Computed values

Formula  Space group  Case  Functional  Remark  Calculated band gap E_g [eV]  experimental value
La3Cu4Ga4  #217  -  r2SCAN+rVV10  -  0.00  -
CsRbMg2Bi2  P4mm  -  GW (G0W0@HSE06)  -  1.35  -
Au6InSb  #25  uniaxial strain ∥ [100]: +3%  HSE  -  0.00  -
HfVSn2S8  #156  (10-10)-layered antiferromagnetic order  HSE06+D3(BJ)  doubtful  0.85  -
Cr2TiW2N5  P3m1  +1% biaxial strain in the (0001) plane  HSE  -  0.00  -
Fe4Si3Ge3  #21  -  revTPSS  -  0.17  -
D019 WIr3  P63/mmc  -  HISS  -  0.00  -
carbon disulphide (CS2)  #62  -  BEEF-vdW  -  3.24  -
C6Al2Cl10N2S4  #2  external pressure of 1 GPa  rVV10  -  0.77  -
C10H14MgN4O8  #2  under biaxial strain of -0.75% in the (001) plane  CAM-B3LYP  -  8.06  -
CoV  #221  uniaxial strain ∥ [110]: +1%  HSE  -  0.00  -
Sn5STe4  #44  external pressure of 8 GPa  HSE12s  -  0.00  -
LaNi  #194  -  HSE12s+SOC  -  0.00  LaNi (Cmcm): band gap 0 eV (a metal, no gap)
Sc2Ni2O7  Fd-3m  -  HSEsol  doubtful: the k-points may have missed a band edge, or a crossing of bands  1.80  -
Ti4SnSiC2  #187  -  HSE  -  0.00  -
Cd4HgSe2Te3  #160  -  r2SCAN+D4  -  0.33  -
TiCu3Al8  C222  -  AM05  -  0.00  -
C12H12S4  #14  external pressure of 6 GPa  HSE06+D3(BJ)  -  1.75  -
ZrS2I2  #2  under biaxial strain of +1.5% in the (001) plane  ωB97X  -  6.80  -
HfSnO4  #115  -  PBE0  -  4.05  -
Bi2Sb4O8BrCl  #139  -  HSE  -  1.50  -
Pb4Ge3Sn  Cmm2  -  r²SCAN  -  0.00  -
Na2NiO2  #71  -  mBJ  -  2.66  -
TiWInC  #186  -  HSE03  -  0.00  -
ScZrNi4Al2  #187  -  TM  -  0.00  -
NaLiNb2Te4  #164  -  HSE  -  0.84  -
potassium oxopentachloromolybdate(V) (K2MoOCl5)  #107  ε = -3% along [100], all other strain components zero  HSE  -  2.50  -
Ga3AlSb4  #38  -  B3LYP  -  1.17  -
SrCaIrPtSn4  Amm2  -0.5% biaxial strain in the (001) plane  HISS  -  0.00  -
BaPAs  #11  -  AM05  -  0.00  -
SbN9  #148  -  rev-vdW-DF2  -  2.57  -
Al7NP3As3  #160  lattice parameters set to Ga7NP3As3 values  HSE  -  0.88  -